Calculated properties

When Ca3VN3 (001) in #63 (thickness t = 10.0 Å) is calculated with HISS, the electron affinity is 2.01 eV.

We ran rVV10 on a 2D sheet of PtTeCl2 in #2 (thickness of 2 layers) and found that its electron affinity is 5.82 eV.

We ran r2SCAN on Pb4SnS5 (11-20) in #166 (thickness t = 6.2 Å) and found that its electron affinity is 3.78 eV.

When InGa4P2Sb3 (11-20) in #160 (thickness t = 8.4 Å) is calculated with r2SCAN, the electron affinity is 3.94 eV.

When ThAsS (100) in #129 (thickness t = 7.9 Å) is calculated with HSEsol (remark: doubtful: this k-mesh is coarse for a metal), the electron affinity is 3.92 eV.

When the (010) surface of Cs2AgNbS4 in Fddd (10.6 Å film) is calculated with LDA, the electron affinity is 3.26 eV.

We ran r²SCAN+D3(BJ) on laurionite-type SrHOI (010) (thickness t = 6.3 Å) and found that its electron affinity is 1.50 eV.

We ran r2SCAN on ordered In0.8Ga0.2As (100) in #119 (thickness t = 4.2 Å) and found that its electron affinity is 3.86 eV.

When MoBiF6 (10-10) in #148 (thickness t = 4.9 Å) is calculated with HISS, the electron affinity is 3.07 eV.

When the (100) surface of Pb2SeTe in Pmmn (4.4 Å film) is calculated with HSE12, the electron affinity is 3.20 eV.

We ran r2SCAN on Cs2RbFeF6 (110) in #225 (thickness t = 6.5 Å) and found that its electron affinity is 2.80 eV.

When the (010) surface of Sc2Te3 in C2/c (12.2 Å film) is calculated with PBEsol, the electron affinity is 4.40 eV.

We ran HSE06 on Gd2OS2 (010) in #14 (thickness t = 10.4 Å) and found that its electron affinity is 3.22 eV.

We ran r²SCAN+D3(BJ)-ATM on CdHfF6 (001) in #225 (thickness t = 4.2 Å) and found that its electron affinity is 4.47 eV.

We ran sX-LDA on the (11-20) surface of AlBN2 in R3m (5.7 Å film) and found that its electron affinity is 2.66 eV.

When SrIn2N2 (11-20) in #194 (thickness t = 3.5 Å) is calculated with r2SCAN, the electron affinity is 2.14 eV.

We ran SCAN+rVV10 on KNaCu2Te2 (11-20) in #164 (thickness t = 6.6 Å) and found that its electron affinity is 2.67 eV.

When a 2D sheet of Bi2SSe2 in #160 (thickness of 3 layers) is calculated with HSE06+D3 (remark: doubtful), the electron affinity is 5.87 eV.

We ran LDA on YZnAsO (11-20) in #166 (thickness t = 7.8 Å) and found that its electron affinity is 3.11 eV.

We ran r²SCAN+rVV10 on a 2D sheet of PbI2 in #156 (layer count 1) and found that its electron affinity is 3.67 eV.

We ran GAM on a S atom occupying a Br lattice site in a sheet of CdMn2Br6 (on 1 of 24 sublattice sites) and found that its electron affinity is 5.98 eV.

When a (010)-oriented film of Ca2MnO4 (roughly 14 angstroms thick, using the ordered phase's crystallographic axes, outermost calcium atoms replaced by lead) is calculated with HSE06, the electron affinity is 3.52 eV.

When ordered AgTe0.5S0.5 (100) in #36 (thickness t = 6.7 Å) is calculated with LDA, the electron affinity is 4.32 eV.

When a 2D sheet of Sn4PtS9Se in #8 (layer count 1) is calculated with HSE06+D3(BJ) (remark: doubtful), the electron affinity is 4.66 eV.

We ran HSEsol on a sheet of InSbGeTe4 in R3m (2 layers) (remark: doubtful) and found that its electron affinity is 5.31 eV.

When PbGeTeO6 (11-20) in #149 (thickness t = 7.7 Å) is calculated with r²SCAN+rVV10, the electron affinity is 4.68 eV.

We ran LDA on a 2D sheet of Sc2BiSbTe6 in #8 (thickness of 2 layers) (remark: doubtful) and found that its electron affinity is 4.71 eV.

We ran vdW-DF-cx on a 2D sheet of TiPtSe4 and found that its electron affinity is 4.82 eV.

We ran rVV10 on a sheet of WMoSSe3 in Pmc21 (3 layers) (remark: doubtful) and found that its electron affinity is 4.73 eV.

We ran BEEF-vdW on RbLuO2 (11-20) in #194 (thickness t = 6.8 Å) and found that its electron affinity is 1.76 eV.

When Cs2BaCd2O4 (010) in #12 (thickness t = 4.0 Å) is calculated with PBEsol, the electron affinity is 1.42 eV.

When the (010) surface of Cd3Zn2S3Te2 in Cm (4.2 Å film) is calculated with PBEsol, the electron affinity is 3.47 eV.